Within r2SCAN+U+rVV10, KHgMnBr₆ (P3̄1c) is found to have a μ0M of 0.16 T and a degree of spin polarisation at the Fermi energy of 100 %.